Simulation summary

YbBi2O4Br in P4/mmm, neutral Br interstitial, 32-atom cell | mTASK | density of states within about 0.4 eV of the Fermi level: 0.309 states/eV per atom
Al4InAs3Sb2 in C2 | GGA-PBEsol | lowest optical phonon at the zone centre (negative if imaginary): 68.74 cm⁻¹
InPdPtLa in P-6m2, Au-for-Pt substitution, 1 in 8 | HISS | density of states within about 0.4 eV of the Fermi level: 0.387 states/eV per atom
(100) Zr2Fe2CSi2 surface in C2/m, 4.0 Å film | LDA | density of states within about 0.2 eV of the Fermi level: 0.901 states/eV per atom
SiO2 in P6322, Re-for-Si substitution, 25% Re | LAK | net spin moment of the cell: 1 μB
RuCaBN in P4/nmm | PET-OMAD-S (machine-learned potential) | lowest optical phonon at the zone centre (negative if imaginary): 132.1 cm⁻¹
(11-20) WTa2 surface in P-3m1, 9.1 Å film | HSE | work function: 4.83 eV
(110) Pd4MnTi3 surface in P4/mmm, 8.7 Å film | HISS | work function: 4.27 eV
In3Se2 in Fdd2 | N12 | density of states within about 0.4 eV of the Fermi level: 0.255 states/eV per atom
(001) AgPt5Mg6 surface in P2/m, 6.8 Å film | HSE (remark: doubtful) | density of states within about 0.2 eV of the Fermi level: 0.262 states/eV per atom
Al4Ga3MgBa2 in P-4m2, neutral missing Ga atom (5-fold site), 30-atom cell, from the pure elements | HSE (remark: doubtful: it includes the strain energy of another functional's geometry) | defect formation energy: 2.10 eV
(100) SnCdNaKS4 surface in I-4, 17.4 Å film | PBEsol+D3 | theoretical smallest direct gap: 1.860 eV